The step edge parallel to [0001] between (10-10) terraces of Co (P63/mmc, No. 194) (no reconstruction, monolayer-high) was studied in r2SCAN+rVV10 on rescaled PBEsol geometries (remark: not checked against measurements; not resolved from the numerical error), where its A in the step energy per length β(w) = β0 + A/w² (w = terrace width) equals 19 meV Å.
Within DFT (PBEsol), the step edge parallel to [001] between (110) terraces of Cu (Fm-3m, No. 225) (no reconstruction, monolayer-high) (remark: not checked against measurements; not resolved from the numerical error) is found to have an A in the step energy per length β(w) = β0 + A/w² (w = terrace width) of 10 meV Å.